PBEsol predicts that Rb2SnCl6 in Fm-3m (at 1 GPa) has a frequency of the lowest Γ-point optical mode (negative values denote imaginary frequencies) of 30.81 cm^-1.
LDA predicts that CdCl2-type NiCl2 in No. 166 (+1% (0001) biaxial strain) has a frequency of the lowest Γ-point optical mode (negative values denote imaginary frequencies) of 185.1 cm^-1.
GFN1-xTB (tight binding) gives Si-II a frequency of the lowest Γ-point optical mode (negative values denote imaginary frequencies) of 134.0 cm^-1.
PBE gives CdHgS2 in No. 156 a frequency of the lowest Γ-point optical mode (negative values denote imaginary frequencies) of 32.05 cm^-1.